DFT results

We ran r2SCAN meta-GGA on AgCuHgSnS4 (#82) and found that its rms displacement of Ag along c at 298 K is 0.196 angstrom, its u_rms of Ag perpendicular to c at 298 K is 0.167 angstrom, its rms displacement of Cu along c at 298 K is 0.141 angstrom, its u_rms of Cu perpendicular to c at 298 K is 0.145 angstrom, its rms displacement of Hg along c at 298 K is 0.169 angstrom and its u_rms of Hg perpendicular to c at 298 K is 0.157 angstrom.
We ran r2SCAN meta-GGA on LaSeF (lanthanum fluoride selenide) (#187) and found that its rms displacement of La along c at 298 K is 0.085 angstrom, its u_rms of La perpendicular to c at 298 K is 0.075 angstrom, its rms displacement of Se along c at 298 K is 0.083 angstrom, its u_rms of Se perpendicular to c at 298 K is 0.090 angstrom, its rms displacement of F along c at 298 K is 0.116 angstrom and its u_rms of F perpendicular to c at 298 K is 0.088 angstrom.
We ran r2SCAN meta-GGA on CaSeO4 (calcium selenate) (#64) and found that its Ca rms displacement from equilibrium along a, ⟨u_a²⟩^(1/2), at 298 K is 0.089 angstrom, its b-axis RMS displacement of Ca at 298 K is 0.097 angstrom, its rms displacement of Ca along c at 298 K is 0.081 angstrom, its Se rms displacement from equilibrium along a, ⟨u_a²⟩^(1/2), at 298 K is 0.082 angstrom, its b-axis RMS displacement of Se at 298 K is 0.083 angstrom and its rms displacement of Se along c at 298 K is 0.069 angstrom.
When MnFeS2 (P-4m2) is calculated with r²SCAN+rVV10, the rms displacement of Mn along c at 298 K is 0.161 angstrom, the u_rms of Mn perpendicular to c at 298 K is 0.090 angstrom, the rms displacement of Fe along c at 298 K is 0.160 angstrom, the u_rms of Fe perpendicular to c at 298 K is 0.091 angstrom, the rms displacement of S along c at 298 K is 0.130 angstrom and the u_rms of S perpendicular to c at 298 K is 0.107 angstrom.
When LaZnSbS (#166) is calculated with r²SCAN+rVV10, the rms displacement of La along c at 298 K is 0.104 angstrom, the u_rms of La perpendicular to c at 298 K is 0.096 angstrom, the rms displacement of Zn along c at 298 K is 0.130 angstrom, the u_rms of Zn perpendicular to c at 298 K is 0.125 angstrom, the rms displacement of Sb along c at 298 K is 0.098 angstrom and the u_rms of Sb perpendicular to c at 298 K is 0.104 angstrom.
When CaY2Te4 (#74) is calculated with r²SCAN+rVV10, the Te rms displacement from equilibrium along a, ⟨u_a²⟩^(1/2), at 298 K is 0.103 angstrom, the b-axis RMS displacement of Te at 298 K is 0.104 angstrom and the rms displacement of Te along c at 298 K is 0.104 angstrom.
We ran r2SCAN meta-GGA on V3CP (#63) and found that its V rms displacement from equilibrium along a, ⟨u_a²⟩^(1/2), at 298 K is 0.059 angstrom, its b-axis RMS displacement of V at 298 K is 0.067 angstrom, its rms displacement of V along c at 298 K is 0.058 angstrom, its C rms displacement from equilibrium along a, ⟨u_a²⟩^(1/2), at 298 K is 0.062 angstrom, its b-axis RMS displacement of C at 298 K is 0.062 angstrom and its rms displacement of C along c at 298 K is 0.062 angstrom.
We ran r2SCAN meta-GGA on LaNiSn2 (Cmcm) and found that its Sn rms displacement from equilibrium along a, ⟨u_a²⟩^(1/2), at 298 K is 0.106 angstrom, its b-axis RMS displacement of Sn at 298 K is 0.087 angstrom and its rms displacement of Sn along c at 298 K is 0.080 angstrom.
When Nb4O5 (P42/nmc) is calculated with r2SCAN meta-GGA, the rms displacement of Nb along c at 298 K is 0.051 angstrom, the u_rms of Nb perpendicular to c at 298 K is 0.049 angstrom, the rms displacement of O along c at 298 K is 0.064 angstrom and the u_rms of O perpendicular to c at 298 K is 0.065 angstrom.
When CaAsP (#6) is calculated with r2SCAN meta-GGA, the P rms displacement from equilibrium along a, ⟨u_a²⟩^(1/2), at 298 K is 0.099 angstrom, the b-axis RMS displacement of P at 298 K is 0.086 angstrom and the rms displacement of P along c at 298 K is 0.110 angstrom.
We ran r²SCAN+U+rVV10 on CoTeO4 (#10) and found that its Co rms displacement from equilibrium along a, ⟨u_a²⟩^(1/2), at 298 K is 0.134 angstrom, its b-axis RMS displacement of Co at 298 K is 0.064 angstrom, its rms displacement of Co along c at 298 K is 0.068 angstrom, its Te rms displacement from equilibrium along a, ⟨u_a²⟩^(1/2), at 298 K is 0.102 angstrom, its b-axis RMS displacement of Te at 298 K is 0.051 angstrom and its rms displacement of Te along c at 298 K is 0.059 angstrom.
We ran r2SCAN meta-GGA on wurtzite-kesterite copper zinc silicon sulfide and found that its Si rms displacement from equilibrium along a, ⟨u_a²⟩^(1/2), at 298 K is 0.079 angstrom, its b-axis RMS displacement of Si at 298 K is 0.081 angstrom, its rms displacement of Si along c at 298 K is 0.080 angstrom, its S rms displacement from equilibrium along a, ⟨u_a²⟩^(1/2), at 298 K is 0.085 angstrom, its b-axis RMS displacement of S at 298 K is 0.089 angstrom and its rms displacement of S along c at 298 K is 0.086 angstrom.